Simulation summary

crystal & case & theory & remark & ⁶⁷Zn quadrupole coupling constant (C_Q) [MHz] \\
\hline
amorphous InGaZnO4 generated with a cooling rate of 3 K/ps & Zn atom (bonded to 4 O; 3.51 Å from the defect) at interstitial H (charge +1; as a hydroxyl; nearest metals Zn at 2.4 Å, Zn at 2.5 Å, In at 2.6 Å, In at 2.8 Å and Ga at 3.3 Å) & LAK on r2SCAN geometries & such values missed their lab check; a learned potential made the glass & -18.3 \\